First-principles data

formula	space group	case	functional	electron affinity [eV]	expt.
monoclinic ZrO2	P21/c	(001) surface, 10.4 Å film	DFT-PBEsol	3.50	ZrO2 (phase not stated): electron affinity = 2.5 eV